Simulation summary

| Compound | System | Theory | Remark | Result |
|---|---|---|---|---|
| bare Al(111) | Cl atom (in Cl4W; bonded to W, and to Al of the surface; one of 2 alike) of the adsorbed product of the step WCl5 → WCl4* + Cl*, coverage 0.91 per nm² | r2SCAN ΔSCF on r2SCAN+rVV10 geometries | its lab check passed, but had no case like this; the product may have lower forms | core-level Cl 2p3/2 binding energy (from the Fermi level, calibrated to one measured line) 199.04 eV |
| bare Cu2O(111) | Cl atom (in Cl4Si2; bonded to Si, and to Cu of the surface) of reacted Si2Cl6 (split into Cl4Si2 (on Cu and O) and 2 × Cl (on Cu)), coverage 0.81 per nm² | r2SCAN ΔSCF on r2SCAN+rVV10 geometries | its lab check passed, but had no case like this; another termination may be more stable; the surface is metastable, as it has a lower form; other products may be lower | core-level Cl 2p3/2 binding energy (from the vacuum level of the adsorbate-free surface, calibrated to one measured line) 205.10 eV |
| β-Si$_{3}$N$_{4}$(10-10) slab terminated by 4.5 NH$_{2}$ and 4.5 NH per square nanometer of surface | Cl atom (bonded to Zr; accepting an H bond from N; one of 2 alike) of intact adsorbed ZrCl4, adsorbate coverage of 0.76 per nm² | HSE06 ΔSCF on r2SCAN+rVV10 geometries | its lab check passed, but had no case like this | core-level Cl 2p3/2 binding energy (from the vacuum level of the adsorbate-free surface, calibrated to one measured line) 202.71 eV |
| bare Cu(111) | Cl atom (bonded to Si, and to Cu of the surface; one of 2 alike) of intact adsorbed SiCl3, coverage 1.14 per nm² | RPBE ΔSCF on r2SCAN+rVV10 geometries | its lab check passed, but had no case like this | core-level Cl 2p3/2 binding energy (from the Fermi level, calibrated to one measured line) 199.00 eV |
| bare anatase TiO2(101) | Cl atom (bonded to Al, and to Ti of the surface; one of 2 alike) of intact adsorbed AlCl3, coverage 0.86 per nm² | HSE06 ΔSCF on r2SCAN+rVV10 geometries | its lab check passed, but had no case like this | core-level Cl 2p3/2 binding energy (from the vacuum level of the adsorbate-free surface, calibrated to one measured line) 204.53 eV |
| pristine cobalt (0001) substrate | Cl atom (bonded to Mo, and to 3 Co of the surface) of intact adsorbed MoOCl4, adsorbate coverage of 1.19 per nm² | RPBE ΔSCF on r2SCAN+rVV10 geometries | its lab check passed, but had no case like this; at best metastable, as a reacted form is lower | core-level Cl 2p3/2 binding energy (from the Fermi level, calibrated to one measured line) 198.83 eV |
| clean NiSi(010) (Pnma setting, b the shortest axis) | Cl atom (bonded to Si of the surface) of reacted NbCl5 (split into Cl3Nb (on Ni and Si), Cl (on Si) and Cl (on Ni and Si)), adsorbate coverage of 0.89 per nm² | PBEsol ΔSCF on r2SCAN+rVV10 geometries | its lab check passed, but had no case like this; the thin slab distorts; the surface is metastable, as it has a lower form; other products may be lower | core-level Cl 2p3/2 binding energy (from the Fermi level, calibrated to one measured line) 198.38 eV |
| amorphous HfO2 with 6.7 F per nm² | Cl atom (bonded to Al, and to Hf of the surface; one of 2 alike) of intact adsorbed AlCl3, coverage 0.84 per nm² | r2SCAN ΔSCF on r2SCAN+rVV10 geometries | its lab check passed, but had no case like this; one small patch, and a learned potential made the glass; the surface is metastable, as it has a lower form | core-level Cl 2p3/2 binding energy (from the vacuum level of the adsorbate-free surface, calibrated to one measured line) 205.91 eV |
| chlorine-passivated Si$_{0.5}$Ge$_{0.5}$(100)-2×1 surface (one Cl on each dimer atom) | Cl atom (bonded to Si of the surface; Cl-surface Si 2.06 Å) of reacted Cl2 (split into 2 × Cl (on Si)), adsorbate coverage of 0.82 per nm² | r2SCAN ΔSCF on r2SCAN+rVV10 geometries | one random arrangement of the alloy; other products may be lower | core-level Cl 2p3/2 binding energy (from the vacuum level of the adsorbate-free surface, calibrated to one measured line) 204.75 eV |
| clean CoSi$_{2}$(111) surface with Si–Co–Si trilayer termination | Cl atom (bonded to Si of the surface) of reacted WCl6 (split into Cl5W (on Co and Si) and Cl (on Si)), adsorbate coverage of 0.91 per nm² | RPBE ΔSCF on r2SCAN+rVV10 geometries | its lab check passed, but had no case like this; other products may be lower | core-level Cl 2p3/2 binding energy (from the Fermi level, calibrated to one measured line) 198.31 eV |
| hydroxylated monoclinic ZrO$_{2}$(-111) surface (4.5 bridging OH/nm²) | Cl atom (in Cl3Ti; bonded to Ti, and to Zr of the surface; Cl-Ti 2.36 Å, Cl-surface Zr 2.72 Å) of the adsorbed product of the step O-H* + TiCl4 → O-TiCl3* + HCl, adsorbate coverage of 0.75 per nm² | PBEsol ΔSCF on r2SCAN+rVV10 geometries | its lab check passed, but had no case like this; the product may have lower forms | core-level Cl 2p3/2 binding energy (from the vacuum level of the adsorbate-free surface, calibrated to one measured line) 203.91 eV |
| AlN(10-10) with one NH$_{2}$ on each surface Al atom and one H on each surface N atom | Cl atom (bonded to Al; accepting 2 H bonds from N) of intact adsorbed AlMe2Cl, adsorbate coverage of 1.08 per nm² | HSE06 ΔSCF on r2SCAN+rVV10 geometries | its lab check passed, but had no case like this | core-level Cl 2p3/2 binding energy (from the vacuum level of the adsorbate-free surface, calibrated to one measured line) 202.93 eV |
| fluorinated wurtzite-phase ZnO(10-10) carrying 11.9 F/nm² | Cl atom (bonded to Si, and to Zn of the surface) of intact adsorbed SiMe3Cl, adsorbate coverage of 0.75 per nm² | PBEsol ΔSCF on r2SCAN+rVV10 geometries | its lab check passed, but had no case like this; the surface is metastable, as it has a lower form; at best metastable, as a reacted form is lower; a bond of the surface opens | core-level Cl 2p3/2 binding energy (from the vacuum level of the adsorbate-free surface, calibrated to one measured line) 206.54 eV |
| clean cubic TaN(100) in a distorted geometry | Cl atom (bonded to W, and to Ta of the surface; Cl-W 2.43 Å, Cl-surface Ta 2.41 Å; one of 2 alike) of intact adsorbed WCl5, adsorbate coverage of 0.65 per nm² | PBEsol ΔSCF on r2SCAN+rVV10 geometries | its lab check passed, but had no case like this; the thin slab distorts; the surface is metastable, as it has a lower form; the slab is probably too thin, so it may be 0.4 eV off | core-level Cl 2p3/2 binding energy (from the Fermi level, calibrated to one measured line) 199.52 eV |
| amorphous SiO$_{2}$ bearing 2.1 trimethylsiloxy (OSiMe3) groups and 2.1 OH per nm² | Cl atom (bonded to Hf; Cl-Hf 2.34 Å; one of 2 alike) of intact adsorbed HfCl4, adsorbate coverage of 0.69 per nm² | HSE06 ΔSCF on r2SCAN+rVV10 geometries | its lab check passed, but had no case like this; one small patch, and a learned potential made the glass; the surface is metastable, as it has a lower form | core-level Cl 2p3/2 binding energy (from the vacuum level of the adsorbate-free surface, calibrated to one measured line) 203.63 eV |